First-principles data

tetragonal HfMoAl6(112) surface in P4/mmm, no. 123
functional: r²SCAN
E_surf: 1.58 J/m²

Ag2ZnIn2S5 in Cm, (71-2) surface
functional: r2SCAN+rVV10
E_surf: 0.58 J/m²

orthorhombic Ti2GaSi3(102) surface in Amm2, no. 38
functional: r²SCAN
E_surf: 1.77 J/m²

orthorhombic CsBe4(BO3)3(110) surface in Pnma, no. 62
functional: r²SCAN
E_surf: 0.96 J/m²

hexagonal Nb2SnB(0001) surface in P6_3/mmc, no. 194
functional: r²SCAN
E_surf: 1.85 J/m²

monoclinic Sr3CaTi4O12(101) surface in Pm, no. 6
functional: r²SCAN
E_surf: 1.21 J/m²

rhombohedral Mn3Fe2(11-26) surface in R-3m, no. 166
functional: r²SCAN
E_surf: 1.83 J/m²

sulvanite-type copper vanadium telluride(311) surface
functional: r²SCAN
remark: may be polar
E_surf: 0.53 J/m²

rhombohedral Fe4Rh3(21-37) surface in R-3m, no. 166
functional: r²SCAN
E_surf: 2.28 J/m²

Hf2AlN MAX phase(10-11) surface
functional: GGA-PBEsol
E_surf: 2.00 J/m²

rhombohedral CrSe7F48(10-17) surface in R-3, no. 148, without spin polarization
functional: r2SCAN+rVV10
E_surf: 0.12 J/m²

rhombohedral Y2Cu17(11-23) surface in R-3m, no. 166
functional: r²SCAN
E_surf: 1.60 J/m²

Mg7Cd24BeTe32 in Fmm2, (100) surface
functional: r²SCAN
E_surf: 0.29 J/m²

TaNb6Ga in Pm-3, (321) surface
functional: r²SCAN
E_surf: 2.51 J/m²

WC-type VN in P-6m2, (10-11) surface
functional: r²SCAN
E_surf: 3.28 J/m²

tetragonal Ca2Nb5O9(001) surface in P4/mmm, no. 123
functional: r²SCAN
E_surf: 1.02 J/m²

tetragonal Sc3Ni2(201) surface in P4/mbm, no. 127, without spin polarization
functional: r²SCAN
E_surf: 1.30 J/m²

monoclinic hexaindium heptasulfide (In6S7) in P2_1/m, no. 11, (001) face
functional: r2SCAN+rVV10
E_surf: 0.39 J/m²

orthorhombic Cu6Al5(010) surface in Cmm2, no. 35
functional: r²SCAN
E_surf: 1.33 J/m²

hexagonal LaMg6Ag4(30-31) surface in P-6m2, no. 187
functional: r²SCAN
E_surf: 0.92 J/m²

La6MgCo2 in Immm, (100) surface, no spin
functional: r²SCAN
E_surf: 0.78 J/m²

orthorhombic Hf7Sn8SiO32(001) surface in Fmmm, no. 69
functional: r²SCAN
E_surf: 1.33 J/m²

rhombohedral WSe7F48(02-21) surface in R-3, no. 148
functional: r2SCAN+rVV10
E_surf: 0.12 J/m²

hexagonal LuFe4B(11-20) surface in P6/mmm, no. 191
functional: r²SCAN
E_surf: 2.37 J/m²

Sb8Te3 in R-3m, (01-18) surface
functional: r2SCAN+D4
E_surf: 0.43 J/m²

rhombohedral Sb8S3(01-18) surface in R-3m, no. 166
functional: r2SCAN+rVV10
remark: perhaps lowered by a distortion
E_surf: 0.45 J/m²

orthorhombic La2CoO4 in Cmce, (100) surface
functional: r²SCAN
remark: may be polar
E_surf: 1.69 J/m²

orthorhombic Hf3SnN(011) surface in Cmcm, no. 63
functional: LDA
E_surf: 1.98 J/m²

orthorhombic Hf3BN2(010) surface in Cmcm, no. 63
functional: r²SCAN
E_surf: 1.44 J/m²

tetragonal BaLaMgRuO6(211) surface in I-4, no. 82
functional: r²SCAN
remark: may be polar
E_surf: 1.40 J/m²

monoclinic Cs16Hg7SnI8Br24(22-1) surface in Cm, no. 8
functional: r²SCAN
E_surf: 0.09 J/m²

monoclinic V3W4Mo4(310) surface in C2/m, no. 12
functional: r²SCAN
E_surf: 3.45 J/m²